Calculated properties

1. rhombohedral tungsten disulphide, 2D form, 5 layers thick: r2SCAN+D3(BJ) cleavage energy E_cl 0.48 J/m^2
2. monoclinic CrVP2Se8 in C2, 2D form, 2 layers thick: rVV10 cleavage energy E_cl 0.37 J/m^2
3. monoclinic indium monoselenide, 2D form, 2 layers thick: LDA cleavage energy E_cl 0.38 J/m^2
4. monoclinic BiSb3Te6 in Pm, 2D form, 2 layers thick: PET-OMat-S+D3(BJ) (machine-learned potential) cleavage energy E_cl 0.39 J/m^2
5. triclinic In3AlSe4 in P1, 2D form, 4 layers thick: PET-MAD-S 1.6+D3(BJ) (machine-learned potential) cleavage energy E_cl 0.39 J/m^2
6. trigonal copper iodide in P3m1, 2D form, 1 monolayer: PET-OMAD-S+D3(BJ) (machine-learned potential) cleavage energy E_cl 0.54 J/m^2
7. 1T-SnSSe, 2D form, 2 layers thick: PET-OMat-S+D3(BJ) (machine-learned potential) cleavage energy E_cl 0.35 J/m^2
8. orthorhombic SnGeSe2 in Pmc2_1, 2D form, 2 layers thick: rev-vdW-DF2 (remark: doubtful) cleavage energy E_cl 0.52 J/m^2
9. orthorhombic stannous oxide in Pmn2_1, 2D form, 1 monolayer: optB86b-vdW (remark: doubtful: it includes the strain energy of another functional's geometry) cleavage energy E_cl 0.38 J/m^2
10. monoclinic SnZrS4 in P2/m, 2D form, 2 layers thick: r2SCAN+D3(BJ) cleavage energy E_cl 0.32 J/m^2
11. 2H graphite (carbon), 2D form, 4 layers thick: vdW-DF2 cleavage energy E_cl 0.44 J/m^2
12. rhombohedral FePSe3 in R-3, 2D form, 3 layers thick: PBE+D3(BJ) (remark: doubtful) cleavage energy E_cl 0.44 J/m^2
13. 2H-tin(IV) sulfide in P-3m1, 2D form, 5 layers thick: PBE+D3(BJ) cleavage energy E_cl 0.34 J/m^2
14. trigonal ZrSSe in P3m1, 2D form, 5 layers thick: PBE+D3(BJ) cleavage energy E_cl 0.46 J/m^2
15. monoclinic CuSnO2 in Cm, 2D form, 1 monolayer: MACE-MPA-0 (machine-learned potential) (remark: doubtful: it includes the strain energy of another functional's geometry) cleavage energy E_cl 0.26 J/m^2
16. Td-tungsten telluride, 2D form, 1 monolayer: PBE+D3(BJ) cleavage energy E_cl 0.57 J/m^2
17. PtSeTe in P3m1, sheet, 1 layer: PBE+D3(BJ) cleavage energy E_cl 0.82 J/m^2
18. 2H-TaS2 in P63/mmc, sheet, 5 layers: r2SCAN+D3(BJ)-ATM cleavage energy E_cl 0.33 J/m^2
19. tetragonal ScLuO2Br2 in P4mm, 2D form, 1 monolayer: PBE+D3(BJ) cleavage energy E_cl 0.31 J/m^2
20. rhombohedral GaInSeTe in R3m, 2D form, 3 layers thick: PBE+D3(BJ) cleavage energy E_cl 0.34 J/m^2
21. TiPBr in P3m1, sheet, 5 layers: PET-OMat-S+D3(BJ) (machine-learned potential) cleavage energy E_cl 0.51 J/m^2
22. monoclinic MoWTe4 in Cm, 2D form, 3 layers thick: r2SCAN+D3(BJ) cleavage energy E_cl 0.44 J/m^2
23. GaS in R3m, sheet, 3 layers: PBE+D3(BJ) cleavage energy E_cl 0.31 J/m^2
24. Bi2Sb2Se3Te3 in Cm, sheet, 1 layer: PBE+D3(BJ) cleavage energy E_cl 0.45 J/m^2